| Compound | Space group | Theory | Result |
|---|---|---|---|
| Zr2TiNiPd3As4 | Pm, No. 6 | r²SCAN | ω_p 1.16 eV; Fermi velocity v_F (rms) 2.61 ×10⁵ m/s; ρ·λ 98.4 ×10⁻¹⁶ Ω m²; smallest intraband plasma frequency 1.02 eV; Drude plasma energy (maximum over directions) 1.28 eV; ρλ product along the best axis 85.4 ×10⁻¹⁶ Ω m² |
| SrLa2Zn | P4mm, No. 99 | r²SCAN | ω_p 1.81 eV; Fermi velocity v_F (rms) 2.20 ×10⁵ m/s; ρ·λ 35.6 ×10⁻¹⁶ Ω m²; smallest intraband plasma frequency 1.80 eV; Drude plasma energy (maximum over directions) 1.84 eV; ρλ product along the best axis 33.1 ×10⁻¹⁶ Ω m² |
| WMo4Si3 | I4/mcm, No. 140 | r²SCAN | ω_p 3.42 eV; Fermi velocity v_F (rms) 3.64 ×10⁵ m/s; ρ·λ 16.1 ×10⁻¹⁶ Ω m²; smallest intraband plasma frequency 3.14 eV; Drude plasma energy (maximum over directions) 3.55 eV; ρλ product along the best axis 14.9 ×10⁻¹⁶ Ω m² |
| ThIrAl | P-62m | r²SCAN | ω_p 3.10 eV; Fermi velocity v_F (rms) 3.88 ×10⁵ m/s; ρ·λ 20.7 ×10⁻¹⁶ Ω m²; smallest intraband plasma frequency 2.62 eV; Drude plasma energy (maximum over directions) 3.88 eV; ρλ product along the best axis 13.3 ×10⁻¹⁶ Ω m² |
| Y2Cr2Co15 | R-3m, No. 166 | r²SCAN | ω_p 2.62 eV; Fermi velocity v_F (rms) 2.00 ×10⁵ m/s; ρ·λ 18.7 ×10⁻¹⁶ Ω m²; smallest intraband plasma frequency 2.38 eV; Drude plasma energy (maximum over directions) 3.05 eV; ρλ product along the best axis 14.5 ×10⁻¹⁶ Ω m² |
| La5CuZn4 | P4/mmm, No. 123 | r²SCAN | ω_p 4.16 eV; Fermi velocity v_F (rms) 4.27 ×10⁵ m/s; ρ·λ 15.0 ×10⁻¹⁶ Ω m²; smallest intraband plasma frequency 3.68 eV; Drude plasma energy (maximum over directions) 4.38 eV; ρλ product along the best axis 13.5 ×10⁻¹⁶ Ω m² |
| Ca2NiPd3Sb4 | P-4m2, No. 115 | r²SCAN | ω_p 3.92 eV; Fermi velocity v_F (rms) 5.44 ×10⁵ m/s; ρ·λ 18.3 ×10⁻¹⁶ Ω m²; smallest intraband plasma frequency 3.36 eV; Drude plasma energy (maximum over directions) 4.17 eV; ρλ product along the best axis 16.1 ×10⁻¹⁶ Ω m² |
| Nb6RhAl | Pm-3, No. 200 | r²SCAN | ω_p 3.06 eV; Fermi velocity v_F (rms) 2.65 ×10⁵ m/s; ρ·λ 15.9 ×10⁻¹⁶ Ω m² |
| Heusler Fe2TiGa | - | r²SCAN | ω_p 4.21 eV; Fermi velocity v_F (rms) 2.41 ×10⁵ m/s; ρ·λ 9.06 ×10⁻¹⁶ Ω m²; current spin polarization 53 % |
| SrPt2Ge2 | I4/mmm, No. 139 | r²SCAN | ω_p 4.83 eV; Fermi velocity v_F (rms) 6.13 ×10⁵ m/s; ρ·λ 13.4 ×10⁻¹⁶ Ω m²; smallest intraband plasma frequency 3.00 eV; Drude plasma energy (maximum over directions) 5.52 eV; ρλ product along the best axis 10.1 ×10⁻¹⁶ Ω m² |
| BaAgIn3 | Cmcm, No. 63 | r²SCAN | ω_p 4.66 eV; Fermi velocity v_F (rms) 7.56 ×10⁵ m/s; ρ·λ 18.3 ×10⁻¹⁶ Ω m²; smallest intraband plasma frequency 4.15 eV; Drude plasma energy (maximum over directions) 5.09 eV; ρλ product along the best axis 15.7 ×10⁻¹⁶ Ω m² |
| Ca2CuIrN2 | Pmmm, No. 47 | r²SCAN | ω_p 4.32 eV; Fermi velocity v_F (rms) 7.46 ×10⁵ m/s; ρ·λ 23.6 ×10⁻¹⁶ Ω m²; smallest intraband plasma frequency 0.38 eV; Drude plasma energy (maximum over directions) 7.38 eV; ρλ product along the best axis 8.43 ×10⁻¹⁶ Ω m² |
| SmRe4Si2 | P4_2/mnm, No. 136 | r²SCAN | ω_p 3.78 eV; Fermi velocity v_F (rms) 4.23 ×10⁵ m/s; ρ·λ 15.4 ×10⁻¹⁶ Ω m²; smallest intraband plasma frequency 3.21 eV; Drude plasma energy (maximum over directions) 4.72 eV; ρλ product along the best axis 10.3 ×10⁻¹⁶ Ω m² |
| Hf4C2O | C2/m, No. 12 | r²SCAN | ω_p 3.43 eV; Fermi velocity v_F (rms) 4.27 ×10⁵ m/s; ρ·λ 19.5 ×10⁻¹⁶ Ω m²; smallest intraband plasma frequency 2.61 eV; Drude plasma energy (maximum over directions) 3.92 eV; ρλ product along the best axis 15.0 ×10⁻¹⁶ Ω m² |
| YAgZn17 | R3m | r²SCAN | ω_p 3.93 eV; Fermi velocity v_F (rms) 6.08 ×10⁵ m/s; ρ·λ 21.1 ×10⁻¹⁶ Ω m²; smallest intraband plasma frequency 3.68 eV; Drude plasma energy (maximum over directions) 4.38 eV; ρλ product along the best axis 16.8 ×10⁻¹⁶ Ω m² |
| Ba8Bi5Se | I-4, No. 82 | r2SCAN+rVV10 | ω_p 1.31 eV; Fermi velocity v_F (rms) 2.04 ×10⁵ m/s; ρ·λ 64.4 ×10⁻¹⁶ Ω m²; smallest intraband plasma frequency 1.30 eV; Drude plasma energy (maximum over directions) 1.34 eV; ρλ product along the best axis 61.8 ×10⁻¹⁶ Ω m² |